At the r²SCAN+SOC level, NaLi5F6 (C2/m) shows a valence-band spin splitting Δ_v of 0.00 meV, a coefficient α of the SOC-induced valence-band spin splitting of 0.00 eV Å, a spin-splitting energy ΔE (CB) of 0.00 meV and a conduction-band spin-splitting coefficient α of 0.00 eV Å.